ThOs2Ge2 (space group I4/mmm) by r2SCAN => germanium 4s occupation number per atom 1.3, band center ε_4s − EF of occupied Ge states -9.77 eV, germanium 4p occupation number per atom 2.8, band center ε_4p − EF of occupied Ge states -4.07 eV
tetragonal MoTi₄Ge₃ (space group I4/mcm, No. 140) by r2SCAN => germanium 4p occupation number per atom 3.1, band center ε_4p − EF of occupied Ge states -3.37 eV
orthorhombic CdKICl₂ (space group Cmcm, No. 63) by r2SCAN+rVV10 => chlorine 3p occupation number per atom 5.7, centroid of the occupied Cl 3p PDOS (E_VBM = 0) -1.57 eV
AgCuBr3 (space group C2/c) by r2SCAN+U+rVV10 => silver 4d occupation number per atom 9.7, band center ε_4d − EF of occupied Ag states -3.07 eV, copper 3d occupation number per atom 9.7, band center ε_3d − EF of occupied Cu states -2.24 eV, bromine 4p occupation number per atom 5.4, band center ε_4p − EF of occupied Br states -2.67 eV
triclinic V₃GaZn₂O₁₁ (space group P1̄, No. 2) by r2SCAN => vanadium 3d occupation number per atom 2.9, centroid of the occupied V 3d PDOS (E_VBM = 0) -3.30 eV, oxygen 2p occupation number per atom 4.9, centroid of the occupied O 2p PDOS (E_VBM = 0) -2.48 eV
cubic Ni₇Sc (space group Fm3̄m, No. 225) by r2SCAN => scandium 3d occupation number per atom 2.2, band center ε_3d − EF of occupied Sc states -3.10 eV, nickel 3d occupation number per atom 8.8, band center ε_3d − EF of occupied Ni states -2.16 eV
C24H27N3O8SZn (space group P1) by r2SCAN+rVV10 => nitrogen 2p occupation number per atom 3.7, centroid of the occupied N 2p PDOS (E_VBM = 0) -4.28 eV, hydrogen 1s occupation number per atom 0.6, centroid of the occupied H 1s PDOS (E_VBM = 0) -5.46 eV, zinc 3d occupation number per atom 10, centroid of the occupied Zn 3d PDOS (E_VBM = 0) -3.98 eV
trigonal BiLiRbF₆ (space group P3̄1c, No. 163) by r2SCAN => rubidium 4p occupation number per atom 6.0, centroid of the occupied Rb 4p PDOS (E_VBM = 0) -8.41 eV, bismuth 6s occupation number per atom 1.5, centroid of the occupied Bi 6s PDOS (E_VBM = 0) -8.21 eV, bismuth 6p occupation number per atom 0.9, centroid of the occupied Bi 6p PDOS (E_VBM = 0) -4.91 eV
orthorhombic Al₃Zn₂Sc₃ (space group Cmcm, No. 63) by r2SCAN => scandium 3d occupation number per atom 1.9, band center ε_3d − EF of occupied Sc states -1.47 eV, zinc 3d occupation number per atom 9.9, band center ε_3d − EF of occupied Zn states -7.59 eV, aluminum 3p occupation number per atom 2.9, band center ε_3p − EF of occupied Al states -2.50 eV
orthorhombic GaCu₂Pt₅ (space group Pbam, No. 55) by r2SCAN => platinum 5d occupation number per atom 9.1, band center ε_5d − EF of occupied Pt states -3.29 eV, copper 3d occupation number per atom 9.7, band center ε_3d − EF of occupied Cu states -2.44 eV, gallium 4s occupation number per atom 1.2, band center ε_4s − EF of occupied Ga states -7.73 eV
tetragonal ZnNi₂Ti₅Zr₂ (space group P4/mbm, No. 127) by r2SCAN => zinc 3d occupation number per atom 9.9, band center ε_3d − EF of occupied Zn states -7.28 eV
hexagonal Nb₃HfS₆ (space group P6₃22, No. 182) by r2SCAN => hafnium 5d occupation number per atom 2.9, niobium 4d occupation number per atom 4.2, band center ε_4d − EF of occupied Nb states -3.99 eV, sulfur 3p occupation number per atom 4.4, band center ε_3p − EF of occupied S states -5.09 eV
monoclinic Co₂Sm₃Ge₄ (space group C2/m, No. 12) by r2SCAN => germanium 4p occupation number per atom 2.9, band center ε_4p − EF of occupied Ge states -2.83 eV
monoclinic GaSrBa (space group C2/m, No. 12) by r2SCAN => barium 5p occupation number per atom 6.0, band center ε_5p − EF of occupied Ba states -14.34 eV, gallium 4s occupation number per atom 1.7, band center ε_4s − EF of occupied Ga states -5.66 eV, gallium 4p occupation number per atom 3.0, band center ε_4p − EF of occupied Ga states -1.07 eV
tetragonal SnTlCsCl₄ (space group I4mm, No. 107) by r2SCAN+rVV10 => cesium 5p occupation number per atom 6.0, centroid of the occupied Cs 5p PDOS (E_VBM = 0) -8.72 eV, thallium 6s occupation number per atom 2.0, centroid of the occupied Tl 6s PDOS (E_VBM = 0) -5.25 eV, thallium 6p occupation number per atom 0.6, tin 5s occupation number per atom 1.9
Ba2InSi (space group Amm2) by r2SCAN => silicon 3p occupation number per atom 3.6, band center ε_3p − EF of occupied Si states -1.69 eV
Ba6Ti2Nb10Si8O51 (space group P1) by r2SCAN => barium 5p occupation number per atom 5.9, centroid of the occupied Ba 5p PDOS (E_VBM = 0) -10.26 eV, titanium 3d occupation number per atom 2.0, centroid of the occupied Ti 3d PDOS (E_VBM = 0) -2.95 eV, niobium 4d occupation number per atom 2.5, centroid of the occupied Nb 4d PDOS (E_VBM = 0) -3.50 eV
orthorhombic NaH₂I₃ (space group Cmc2₁, No. 36) by r2SCAN+rVV10 => hydrogen 1s occupation number per atom 0.6, centroid of the occupied H 1s PDOS (E_VBM = 0) -5.14 eV, iodine 5p occupation number per atom 5.3, centroid of the occupied I 5p PDOS (E_VBM = 0) -1.69 eV
AlPSe (space group P21/m) by r2SCAN+rVV10 => aluminum 3p occupation number per atom 1.7, phosphorus 3p occupation number per atom 3.5, centroid of the occupied P 3p PDOS (E_VBM = 0) -3.06 eV, selenium 4p occupation number per atom 4.5, centroid of the occupied Se 4p PDOS (E_VBM = 0) -3.46 eV
orthorhombic GaPdNaO₄ (space group Imma, No. 74) by r2SCAN => palladium 4d occupation number per atom 7.9, centroid of the occupied Pd 4d PDOS (E_VBM = 0) -3.61 eV, gallium 4s occupation number per atom 0.5, centroid of the occupied Ga 4s PDOS (E_VBM = 0) -5.33 eV, gallium 4p occupation number per atom 0.7, centroid of the occupied Ga 4p PDOS (E_VBM = 0) -3.72 eV
trigonal RbCs₃Te₂O₈ (space group P3̄m1, No. 164) by r2SCAN => cesium 5p occupation number per atom 6.0, centroid of the occupied Cs 5p PDOS (E_VBM = 0) -5.73 eV, rubidium 4p occupation number per atom 6.0, centroid of the occupied Rb 4p PDOS (E_VBM = 0) -8.03 eV, tellurium 5s occupation number per atom 0.7, centroid of the occupied Te 5s PDOS (E_VBM = 0) -7.43 eV
monoclinic Ni₅Co (space group C2/m, No. 12) by r2SCAN => cobalt 3d occupation number per atom 7.7, band center ε_3d − EF of occupied Co states -2.94 eV, nickel 3d occupation number per atom 8.8, band center ε_3d − EF of occupied Ni states -2.41 eV
ScNiPdAl (space group F-43m) by r2SCAN => scandium 3d occupation number per atom 1.9, band center ε_3d − EF of occupied Sc states -2.64 eV, nickel 3d occupation number per atom 8.9, band center ε_3d − EF of occupied Ni states -1.89 eV, palladium 4d occupation number per atom 9.3, band center ε_4d − EF of occupied Pd states -3.99 eV
rhombohedral GaInPdBa (space group R3m, No. 160) by r2SCAN => barium 5p occupation number per atom 5.9, band center ε_5p − EF of occupied Ba states -13.90 eV, palladium 4d occupation number per atom 9.4, band center ε_4d − EF of occupied Pd states -3.07 eV, indium 5s occupation number per atom 1.3, band center ε_5s − EF of occupied In states -5.21 eV
Sr2RhPtIn4 (space group Amm2) by r2SCAN => rhodium 4d occupation number per atom 8.6, band center ε_4d − EF of occupied Rh states -1.96 eV, platinum 5d occupation number per atom 9.2, band center ε_5d − EF of occupied Pt states -3.21 eV, indium 5s occupation number per atom 1.2, band center ε_5s − EF of occupied In states -5.64 eV
tetragonal PtCrZr₂ (space group P4/mmm, No. 123) by r2SCAN => zirconium 4d occupation number per atom 3.0, band center ε_4d − EF of occupied Zr states -2.41 eV, chromium 3d occupation number per atom 5.2, band center ε_3d − EF of occupied Cr states -1.56 eV, platinum 5d occupation number per atom 8.9, band center ε_5d − EF of occupied Pt states -4.22 eV
monoclinic SnON (space group C2/m, No. 12) by r2SCAN+rVV10 => nitrogen 2p occupation number per atom 3.0, centroid of the occupied N 2p PDOS (E_VBM = 0) -6.74 eV
orthorhombic CuLaCaTeS₂ (space group Cmcm, No. 63) by r2SCAN+rVV10 => lanthanum 5d occupation number per atom 1.9, lanthanum 4f occupation number per atom 0.2, centroid of the occupied La 4f PDOS (E_VBM = 0) -1.86 eV, copper 3d occupation number per atom 9.7, centroid of the occupied Cu 3d PDOS (E_VBM = 0) -2.31 eV, tellurium 5s occupation number per atom 1.8
CdHfGeO5 (space group C2/c) by r2SCAN => germanium 4p occupation number per atom 1.0, centroid of the occupied Ge 4p PDOS (E_VBM = 0) -3.79 eV, oxygen 2p occupation number per atom 5.0, centroid of the occupied O 2p PDOS (E_VBM = 0) -2.02 eV
orthorhombic VBa₂N₃ (space group Cmcm, No. 63) by r2SCAN => barium 5p occupation number per atom 5.9, centroid of the occupied Ba 5p PDOS (E_VBM = 0) -12.25 eV, vanadium 3d occupation number per atom 3.3, centroid of the occupied V 3d PDOS (E_VBM = 0) -2.78 eV, nitrogen 2p occupation number per atom 4.4, centroid of the occupied N 2p PDOS (E_VBM = 0) -1.94 eV
tetragonal Ga₂CuTi₃ (space group P4/mmm, No. 123) by r2SCAN => gallium 4p occupation number per atom 2.4, band center ε_4p − EF of occupied Ga states -3.28 eV
trigonal Zn₂Ag₃La₄ (space group P3̄m1, No. 164) by r2SCAN => zinc 3d occupation number per atom 9.9, band center ε_3d − EF of occupied Zn states -7.32 eV